Computed values

Task: estimate the r²SCAN result for MgRu2O6 in P42/mnm.
Answer: E_form -1.53 eV/atom

Task: estimate the r2SCAN+rVV10 result for Ca₄SbBr₅ in Cmmm.
Answer: K0 30 GPa

Task: estimate the r2SCAN, from the optical spectrum result for Na2ZnGe3 in Cm.
Answer: Drude plasma frequency 2.77 eV

Task: estimate the r²SCAN result for Co₉Zr₂Hf in R-3m.
Answer: ρ 9.30 g/cm3, energy relative to the most stable decomposition products 65 meV atom⁻¹, cohesive energy per atom 5.19 eV/atom and electronic density of states at the Fermi level N(EF) 1.04 per eV per atom

Task: estimate the r²SCAN result for In₂Ti₅Sb in I4/mmm.
Answer: K0 117 GPa

Task: estimate the PBEsol, for the best-conducting or the mean polarisation result for Au₃Pd₂Ba₃ in Cmcm (wavelength: 633, thickness: 10) (remark: above a zero of ε1 at 1.53 eV that is too damped to count).
Answer: first plasmon energy Ep (best-conducting or mean polarisation) 7.85 eV

Q: What does r²SCAN give for LiSr3Ti5Ta3O21 in Cmc21?
A: The mean atomic volume is 12.2 Å3/atom.

Q: What does r²SCAN give for SnBeCu₂Te₄ in I-42m?
A: The E_form is -0.23 eV/atom.

Task: estimate the HSE06 result for Al2SeS2 in I41md.
Answer: computed min. direct gap 4.00 eV

Task: estimate the r²SCAN result for ErBiO3 in R3c.
Answer: E_form -2.58 eV/atom

Task: estimate the Boltzmann equation in r2SCAN+rVV10 result for InSiSb in Imm2.
Answer: Wigner coherence term as a fraction of the total lattice thermal conductivity at 300 K (r2SCAN, Boltzmann transport) 0.40 % and mean fractional phonon linewidth at T = 300 K from r²SCAN Boltzmann transport calculations 0.70 %

Task: estimate the r²SCAN result for zinc-blende beryllium oxide.
Answer: ρ 3.04 g/cm3, energy relative to the most stable decomposition products 7 meV atom⁻¹ and cohesive energy per atom 6.29 eV/atom
Experiment gives BeO (P63mc) a cohesive energy of 6.073 eV per atom (heats of formation). Experiment gives BeO (bromellite, P63mc) a density of 3.02 g/cm³.

Task: estimate the r²SCAN result for V3Fe in Pm-3n.
Answer: shear modulus 89 GPa and E 229 GPa

Task: estimate the r²SCAN result for NbLi₇O₆ in R3.
Answer: shear modulus 62 GPa and E 156 GPa

Task: estimate the r²SCAN result for Nb₅HfC₆ in C2/m.
Answer: hyperbolic bandwidth 0.00 eV, C* 10, CIE L* 68, color coordinate a* 7, b* 7 and minimum principal-axis plasma energy ħω_p,min 5.56 eV

Task: estimate the Boltzmann equation in r2SCAN+rVV10 result for chalcopyrite lithium indium telluride.
Answer: Wigner coherence term as a fraction of the total lattice thermal conductivity at 300 K (r2SCAN, Boltzmann transport) 2.00 %, anisotropy factor κ_lat(max)/κ_lat(min) at T = 300 K from the BTE with the r2SCAN meta-GGA 1.32, lowest directional κL at 300 K (r2SCAN, phonon BTE) 3.96 W/(m·K), mean fractional phonon linewidth at T = 300 K from r²SCAN Boltzmann transport calculations 1.30 % and isotropic average of the lattice thermal conductivity tensor at 300 K (Boltzmann transport, r2SCAN meta-GGA) 4.39 W/(m·K)